Computed values

At the r2SCAN meta-GGA level, O segregated at the Σ9 (221)[11̄0] symmetric tilt grain boundary in fcc Rh (site of lowest segregation energy, one solute atom per 0.87 nm²) shows a nearest Rh neighbour distance from the O solute of 2.04 angstrom, a Bader charge of solute O of -0.88 e and a Voronoi volume VV of solute O of 11.0 Å3.